DFT results

At the rigid-ion Morse (force field) level, Sr2TiSnO6 [I4/m] (+2% uniaxial strain along [110]) (remark: doubtful) shows a strain energy E_s of 2.955 meV/atom and a σ (uniaxial, tension positive) of 3.619 GPa.
At the rigid-ion Morse (force field) level, ordered Ba₀.₅Sr₀.₅TiO₃ [P4/mmm, no. 123] (+4.5% shear deformation between [110] and [001]) shows a strain energy E_s of 9.960 meV/atom and a shear stress of 5.700 GPa.
At the PET-OMat-S (machine-learned potential) level, A15 V₃Ge [Pm3̄n, no. 223] (-4.5% equibiaxial strain in (001), other strain components zero) shows a strain energy E_s of 69.59 meV/atom and a mean in-plane stress (negative in compression) of -21.18 GPa.
According to MACE-MPA-0 (machine-learned potential), VTiNbO₆ [Cm, no. 8] (-1.5% (001) biaxial strain) has a strain energy E_s of 3.851 meV/atom and a mean in-plane stress (negative in compression) of -3.283 GPa.
At the PET-OMat-S (machine-learned potential) level, ordered Sr₀.₈₇₅Ca₀.₁₂₅TiO₃ [Pm3̄m, no. 221] (-1% (111) biaxial strain) shows a strain energy E_s of 2.654 meV/atom and a mean in-plane stress (negative in compression) of -3.541 GPa.
At the DFT (r2SCAN) level, PZO (PbZrO₃) [P4mm, no. 99] (+3.6% (100) biaxial strain) shows a strain energy E_s of 23.55 meV/atom and a mean in-plane stress (negative in compression) of 6.360 GPa.
At the MACE-MPA-0+D3(BJ) (machine-learned potential) level, SnPtS₄ [C2/m, no. 12] (+2% (100) biaxial strain) shows a strain energy E_s of 8.593 meV/atom and a mean in-plane stress (negative in compression) of 3.348 GPa.
According to DFT (PBEsol), LaNi₃ [R3̄m, no. 166] (+1% (0001) biaxial strain) has a strain energy E_s of 2.032 meV/atom and a mean in-plane stress (negative in compression) of 2.189 GPa.
At the non-SCC DFTB (tight binding) level, orthorhombic tridymite (silicon dioxide) [C222₁, no. 20] (-2.4% (001) biaxial strain) shows a strain energy E_s of 3.557 meV/atom and a mean in-plane stress (negative in compression) of -1.719 GPa.
At the PET-MAD-S 1.6 (machine-learned potential) level, Mo₃Mn₃Pt₂ [P6̄m2, no. 187] ([11̄00] axis strained uniaxially by +1.6%) shows a strain energy E_s of 2.208 meV/atom and a σ (uniaxial, tension positive) of 3.210 GPa.
According to DFT (PBEsol), Ag₃Cu₂NiSn₂ [Pmm2, no. 25] (-1% (010) biaxial strain) (remark: doubtful) has a strain energy E_s of 1.761 meV/atom.
At the SevenNet-l3i5 (machine-learned potential) level, Ta₂VSi₆ [C222, no. 21] (+3% (001) biaxial strain) shows a strain energy E_s of 19.95 meV/atom and a mean in-plane stress (negative in compression) of 7.290 GPa.
At the PBE+D3(BJ) level, P-gold monobromide (-1.2% (001) biaxial strain) shows a strain energy E_s of 0.808 meV/atom and a mean in-plane stress (negative in compression) of -0.386 GPa.
At the PET-OMat-S (machine-learned potential) level, HfTaNbN3 [P21/m] (-1.6% uniaxial strain along [100]) shows a strain energy E_s of 2.508 meV/atom and a σ (uniaxial, tension positive) of -4.343 GPa.
According to DFT (PBEsol), PbSnSe2 [R-3m] (+3.6% uniaxial strain along [11-20], other dimensions held) has a strain energy E_s of 10.15 meV/atom and a σ (uniaxial, tension positive) of 3.161 GPa.
At the DFT (PBEsol) level, a sheet of Sb2STe2 (+0.75% biaxial strain in its plane) shows a strain energy E_s of 0.744 meV/atom and a mean in-plane stress (σ_xx + σ_yy)/2 (negative in compression) of 0.635 N/m.
According to DFT (PBE), TiWO₅ [Cc, no. 9] (+2.4% equibiaxial strain in (100), other strain components zero) has a strain energy E_s of 4.206 meV/atom and a mean in-plane stress (negative in compression) of 1.469 GPa.
According to MACE-MPA-0 (machine-learned potential), Sc₆InSnC₂ [Fm3̄m, no. 225] ([110] axis strained uniaxially by +1%) has a strain energy E_s of 1.141 meV/atom and a σ (uniaxial, tension positive) of 1.951 GPa.
At the DFT (PBE) level, Mg4HfSiO8 [C2/m] (+1% uniaxial strain along [010]) shows a strain energy E_s of 0.510 meV/atom and a σ (uniaxial, tension positive) of 1.655 GPa.
According to DFT (PBE), delta-molybdenum mononitride [P6₃mc, no. 186] (+2% equibiaxial strain in (0001), other strain components zero) (remark: doubtful) has a strain energy E_s of 16.73 meV/atom.
According to DFT (PBE), a two-dimensional structure of ordered HfSnTe₀.₅S₁.₅Se₂ (-1% equibiaxial in-plane strain) has a strain energy E_s of 1.388 meV/atom and a mean in-plane stress (σ_xx + σ_yy)/2 (negative in compression) of -0.504 N/m.
According to PET-OMat-S (machine-learned potential), ilmenite-type manganese metastannate [R3̄, no. 148] (+1.5% (0001) biaxial strain) has a strain energy E_s of 5.021 meV/atom and a mean in-plane stress (negative in compression) of 4.215 GPa.
According to PET-OMat-S (machine-learned potential), ordered MgS₀.₅Se₀.₂₅Te₀.₂₅ [P3m1, no. 156] (-3% (0001) biaxial strain) has a strain energy E_s of 12.37 meV/atom and a mean in-plane stress (negative in compression) of -2.550 GPa.
At the DFT (PBE) level, rock-salt tin(II) telluride (+1% (001) biaxial strain) shows a strain energy E_s of 2.333 meV/atom and a mean in-plane stress (negative in compression) of 1.086 GPa.
At the SevenNet-l3i5 (machine-learned potential) level, lithium iron(III) pyrophosphate (LiFeP₂O₇) [P2₁, no. 4] ([001] axis strained uniaxially by -3%) (remark: not the ground state) shows a strain energy E_s of 3.156 meV/atom and a σ (uniaxial, tension positive) of -2.648 GPa.
At the PET-OMAD-S (machine-learned potential) level, TiSiC₂ [P6₃mc, no. 186] (-1.5% (0001) biaxial strain) shows a strain energy E_s of 5.561 meV/atom and a mean in-plane stress (negative in compression) of -5.351 GPa.
According to PET-OMAD-S+D3(BJ) (machine-learned potential), GeSc2SeTe3 [Imm2] (+3% uniaxial strain along [010]) has a strain energy E_s of 10.30 meV/atom and a σ (uniaxial, tension positive) of 4.071 GPa.
At the rigid-ion Morse (force field) level, ZnO [F-43m] (-0.8% uniaxial strain along [111]) shows a strain energy E_s of 0.412 meV/atom and a σ (uniaxial, tension positive) of -1.420 GPa.
According to DFT (PBE), a sheet of Hf3ZrSe4Te4 (-1.5% biaxial strain in its plane) has a strain energy E_s of 4.670 meV/atom and a mean in-plane stress (σ_xx + σ_yy)/2 (negative in compression) of -1.161 N/m.
According to PET-MAD-S 1.6 (machine-learned potential), Ti₂W₃CN₄ [P3m1, no. 156] (-1.5% equibiaxial strain in (0001), other strain components zero) has a strain energy E_s of 9.332 meV/atom and a mean in-plane stress (negative in compression) of -10.27 GPa.
At the MACE-MPA-0 (machine-learned potential) level, Si₁₁C [Pm, no. 6] (+0.5% (001) biaxial strain) shows a strain energy E_s of 0.530 meV/atom and a mean in-plane stress (negative in compression) of 0.888 GPa.
At the PET-OMAD-S (machine-learned potential) level, ordered K₀.₅Na₀.₅AlTe₂ [I422, no. 97] ([001] axis strained uniaxially by -1.5%) shows a strain energy E_s of 1.299 meV/atom and a σ (uniaxial, tension positive) of -0.955 GPa.